We ran DFT-PBEsol on In5Au2Sb7 in R3m (fixed In5Ga2Sb7 cell) and found that its mean nearest-neighbor separation is 2.762 Å and its average of the 4 shortest interatomic distances from the Au site is 2.680 Å.

We ran DFT-PBEsol on PdAu in R-3m (+2.4% uniaxial strain along [1-100]) and found that its average vF is 4.898 10⁵ m/s, its energy difference ΔE with respect to the unstrained lattice is 3.105 meV/atom and its uniaxial stress σ (positive in tension) is 2.703 GPa.

We ran PET-MAD-S 1.6+D3(BJ) (machine-learned potential) on KNaGeF6 in F-43m (-1.5% (001) biaxial strain) (remark: without LO-TO splitting) and found that its ω_max(Γ) is 640 cm-1.

We ran DFT-PBE on rock-salt TiO and found that its mass density is 5.391 g/cm3, its mean nearest-neighbor separation is 2.143 Å, its lattice parameter a is 4.285 Å and its average of the 6 shortest interatomic distances from the Ti site is 2.143 Å. When it is measured, the density is 4.93 g/cm³ (NaCl type, vacancies on both sublattices) and a = 4.177 Å (rock salt, nominal composition, highly nonstoichiometric oxide).